Simulation summary

orthorhombic Nb2 P3 Ta1 in Imm2 by GGA-PBEsol → ΔH_f -1.08 eV per atom
CoInSi in P21/m by HSE → ΔH_f -0.02 eV per atom
MgCdSc8Zr2 in I4/mmm by GGA-PBEsol → ΔH_f -0.05 eV per atom
orthorhombic ordered MgSe0.6Te0.4 in Imm2 by GGA-PBEsol → ΔH_f -1.05 eV per atom
tetragonal Li2 Lu1 S4 Y1 in I-4m2 by DFT-LDA → ΔH_f -1.99 eV per atom
tetragonal Ge1 Mg2 P4 Sn1 in I-4 by GGA-PBEsol → ΔH_f -0.29 eV per atom
rhombohedral ordered AlP0.25As0.75 in R3m by MS-PBEl → ΔH_f -0.59 eV per atom
cubic Ag1 Ca1 Cu1 La1 in F-43m by r²SCAN → ΔH_f -0.19 eV per atom
trigonal Al2 Sc1 Si2 in P-3m1 by GGA-PBEsol → ΔH_f -0.32 eV per atom
tetragonal Au1 Y1 Zr2 in P4mm by MS-PBEl → ΔH_f -0.37 eV per atom
orthorhombic Ga1 O1 P1 Zn1 in Pca21 by r²SCAN → ΔH_f -0.98 eV per atom
KTlH2Cl4 in I422 by PET-MAD-S 1.6 (machine-learned potential) → ΔH_f -1.16 eV per atom
orthorhombic ordered W0.75Mo0.25 in Cmmm by GGA-PBEsol → ΔH_f 0.00 eV per atom
Mn2As2O7 in C2/m by optB86b-vdW (remark: not the ground state; doubtful: it includes the strain energy of another functional's geometry) → ΔH_f -1.41 eV per atom
trigonal C3 Ta5 V1 in P3m1 by r2SCAN+D3(BJ)-ATM → ΔH_f -0.68 eV per atom
orthorhombic Ca3 S1 Se2 in Immm by r2SCAN-L → ΔH_f -2.27 eV per atom
tetragonal Ag1 Ca1 La1 Zn1 in P4mm by BEEF-vdW → ΔH_f -0.31 eV per atom
rhombohedral Y2Se3 (yttrium(III) selenide) in R-3c by HSE → ΔH_f -2.14 eV per atom
trigonal ordered HgS0.25Te0.75 in P3m1 by WC → ΔH_f -0.16 eV per atom
orthorhombic Br2 Cl2 Cs1 Li2 Rb1 in Amm2 by MS1 → ΔH_f -1.91 eV per atom
orthorhombic Mg2 O3 Sr1 in Immm by WC → ΔH_f -2.83 eV per atom
trigonal N3 Nb1 Ti1 Zr1 in P-3m1 by r2SCAN+rVV10 → ΔH_f -1.71 eV per atom
AgCuHgGeTe4 in I-4 by rev-vdW-DF2 (remark: doubtful: it includes the strain energy of another functional's geometry) → ΔH_f -0.05 eV per atom
tetragonal F2 Se2 Sr2 Zn1 in P-4m2 by HSE → ΔH_f -2.61 eV per atom
tetragonal Au1 Pt1 Ti2 in P4/mmm by r²SCAN → ΔH_f -0.64 eV per atom
trigonal Se2 Te2 Ti1 Zr1 in P3m1 by optB88-vdW → ΔH_f -1.08 eV per atom
rhombohedral Cu1 In6 Ni2 Pd3 in R-3 by r²SCAN → ΔH_f -0.26 eV per atom
Ta3NbPd8 in C2/m by GGA-PBEsol → ΔH_f -0.48 eV per atom
rhombohedral Ag1 Cl6 Ta1 in R-3 by HSE → ΔH_f -1.24 eV per atom
rhombohedral In1 S1 Ti2 in R3m by BEEF-vdW → ΔH_f -0.74 eV per atom
monoclinic Mo1 Re1 S6 Ti1 in Cm by r2SCAN+rVV10 → ΔH_f -1.09 eV per atom
tetragonal Br1 Ca3 Cl2 Sb1 in P4/mmm by GGA-PBEsol → ΔH_f -1.86 eV per atom